DFT results

Within r2SCAN+SOC, Ti3N4 (Pnma, orthorhombic) is found to have a volume of 10.0 Å³/atom. ordered AgAlS0.5Se1.5 (C2, monoclinic) (uniaxial strain ε = +1.2% along [100]) was studied in r2SCAN, where its calculated band gap equals 1.95 eV.